amorphous In-Ga-Zn oxide (In:Ga:Zn = 1:2:1), O atom (bonded to 3 Ga and 1 Zn; 2.93 Å from the defect) at an O vacancy holding one H (charge +1; as H on metal; the missing O was bonded to 1 In and 2 Ga; nearest metals Ga at 1.8 Å, In at 2.3 Å, Zn at 2.8 Å, Zn at 2.8 Å and Zn at 3.1 Å) by r2SCAN meta-GGA (remark: such values missed their lab check; a learned potential made the glass) → ¹⁷O quadrupolar coupling constant C_Q -2.17 MHz, EFG asymmetry parameter η 0.55